DFT results

Formula; System; Theory; Remark; Result
Cl-covered RuAl(110) (1.0 Cl/nm² on the terrace); etch step *Al + *Cl → AlCl(g) (the Al is an adatom, and takes Cl from the terrace), 1.00 nm² surface cell; RPBE//r2SCAN+rVV10; "not checked against measurements; its electronic state is in doubt; r2SCAN+rVV10's magnetism here may be an artefact"; "reaction energy to the separated products 1.93 eV; energy change of the surface reaction up to the adsorbed products, without desorption -0.67 eV; E_des of the gaseous product 2.60 eV"
reaction CH₃N(CH)CHCN(CH₃)CH₃* + O* → CH₃N(CH)CHCN(CH₂)CH₃* + OH* on the Co(0001) surface; -; rev-vdW-DF2; not checked against measurements; reaction energy relative to isolated adsorbed species, without coadsorbate interactions 0.20 eV
MoI₂* dissociation to MoI* + I* at the (321) surface of molybdenum; -; RPBE//rev-vdW-DF2; this method puts whole depositions too far uphill; reaction energy relative to isolated adsorbed species, without coadsorbate interactions -0.01 eV
the reaction CHNH2* → CHNH* + H* on Si-terminated PtSi(011) (axes b < a < c); -; RPBE//rev-vdW-DF2; not checked against measurements; reaction energy relative to isolated adsorbed species, without coadsorbate interactions -0.10 eV
non-crystalline Al₂O₃ with 7.2 surface OH groups per square nanometer; reaction acetone → C3H5O* + H* (as an enolate), 1.11 nm² supercell; ωB97M-V//r2SCAN+rVV10; "not checked against measurements; one patch of a glass that a learned potential made; other bonds change too; the slab has a lower form"; ΔE_r for forming the adsorbed products from the non-interacting reactants, with the surface annealed -0.72 eV
bare ruthenium(0001); "reaction HfI4 → HfI3* + I* at a full inhibitor layer of aniline (bound by aniline → C6H6N* + ½ H2; 1.9 per nm²), 1.57 nm² supercell"; optB88-vdW//r2SCAN+rVV10; "not checked against measurements; the inhibitors move aside, over an unknown barrier"; E(adsorbed products) − E(separated reactants) -3.70 eV
reaction CNH* → NH* + C* on Mo/Si-terminated tetragonal MoSi2(110); -; RPBE//rev-vdW-DF2; not checked against measurements; reaction energy relative to isolated adsorbed species, without coadsorbate interactions -0.90 eV
the reaction HF* → F* + H* on Ir(211); -; rev-vdW-DF2; not checked against measurements; reaction energy relative to isolated adsorbed species, without coadsorbate interactions -0.85 eV
bare tungsten(110); "reaction AlMe3 → AlMe2* + Me* (AlMe3 = trimethylaluminium) at a full inhibitor layer of acetic acid (bound by AcOH → C2H3O2* + ½ H2; 7.4 per nm²), less one molecule per cell,, 1.48 nm² supercell"; optB88-vdW//r2SCAN+rVV10; "not checked against measurements; the inhibitors move aside, over an unknown barrier"; E(adsorbed products) − E(separated reactants) 1.00 eV
non-crystalline HfO₂ with 6.7 surface OH groups per square nanometer; "reaction O-H* + HfCp(NMe2)3 → O-Hf(C5H5)(NMe2)2* + HNMe2 (HfCp(NMe2)3 = (cyclopentadienyl)tris(dimethylamido)hafnium) at a full inhibitor layer of methanethiol (bound by MeSH + OH* → CH3S* + H2O; 3.3 per nm²), 1.19 nm² supercell"; rev-vdW-DF2//r2SCAN+rVV10; "not checked against measurements; one patch of a glass that a learned potential made"; E(separated products) − E(separated reactants) -0.28 eV
surface reaction CpH_ads → Cp_ads + H_ads on Al₃Ti(110) with Al termination; -; RPBE//rev-vdW-DF2; not checked against measurements; reaction energy relative to isolated adsorbed species, without coadsorbate interactions -0.06 eV
elementary step Ti(CH₃)Cl₃* + AlI₂* → Ti(CH₃)Cl₂* + AlClI₂* on the Al-terminated (110) surface of γ-TiAl; -; rev-vdW-DF2; this method puts whole depositions too far uphill; reaction energy relative to isolated adsorbed species, without coadsorbate interactions 0.39 eV
porous methylated silica glass (SiCOH) containing two CH3 groups per three Si (modeled by Si₂₇C₁₈O₄₅H₅₄); reaction Si-CH3 + HF → Si-F + CH4 of one molecule with one Si-CH3 bond, at a typical Si–C linkage of 1.83 Å, target Si bonded to 3 O and 1 C, leaving C to 3 H and 1 Si, with Si–C–X angles of 110°, 110° and 112°; r2SCAN on r2SCAN+rVV10 geometries; "the same calculation in r2SCAN+rVV10 missed its lab check on reaction energies; the glass is a bond-switching model"; E_products − E_reactants (free molecule and empty glass as reactants, byproduct removed to the gas phase) -1.65 eV
dehydrated surface of amorphous SiO₂ bearing strained, exposed Si centers and 1.4 free OH groups per square nanometer; "reaction Hf(NMe2)4 → HfC4H12N2* + C2H6N* + C2H6N* (Hf(NMe2)4 = tetrakis(dimethylamido)hafnium) at a full inhibitor layer of butanethiol (bound by BuSH → C4H9S* + H*; 0.7 per nm²), 1.45 nm² supercell"; rev-vdW-DF2//r2SCAN+rVV10; "not checked against measurements; one patch of a glass that a learned potential made; the slab has a lower form"; E(adsorbed products) − E(separated reactants) -1.60 eV
Ge-terminated Si(001)-(2×1), clean apart from the reaction site, with Ge as the top atomic layer; "reaction SiHCl* → Si* + HCl(g) (elimination from an adsorbed fragment; the group's Cl leaves with one of its own H atoms) bridging neighbouring atoms of two dimers in one row (Ge and Ge), 2.36 nm² surface cell"; rev-vdW-DF2//r2SCAN+rVV10; "not checked against measurements; the initial surface has a lower form"; reaction energy to the separated products 1.55 eV
hydroxylated monoclinic ZrO2(-111), with 4.5 bridging OH per nm²; "reaction C4H12NSi* + H2O → C4H13NOSi + H* at a full inhibitor layer of bis(dimethylamino)dimethylsilane (bound by SiMe2(NMe2)2 + H* → SiC4H12N* + C2H7N; 2.3 per nm²), 1.33 nm² cell"; rev-vdW-DF2//r2SCAN+rVV10; r2SCAN+rVV10 missed its lab check on layers' densities and losses; "E(adsorbed products) − E(separated reactants) 0.12 eV; E(separated products) − E(separated reactants) 1.02 eV; reaction energy between isolated reactants and isolated products, surface annealed 0.85 eV; by-product desorption energy 0.90 eV"